Simulation summary

formula, symmetry, case, method, remark, E_form [eV]
Zn₂SSe, Pmm2, "neutral Li in an interstitial position, 24-atom cell, μi = μi(pure element)", DFT-r2SCAN, -, 1.2
Ga6AlAs4Sb3, P1, "neutral Ga-on-Sb antisite (site 3 of 3), 28-atom cell, from the pure elements", DFT-HSE06, doubtful: it includes the strain energy of another functional's geometry, 1.8
Ca₂PtNi₃, R3̄m, "neutral N in an interstitial position, 24-atom cell, μi = μi(pure element)", MS2, doubtful: it includes the strain energy of another functional's geometry, -0.5
Cs2Cu2SSe, Amm2, "neutral S vacancy, 36-atom cell, from the pure elements", DFT-PBEsol, -, 3.5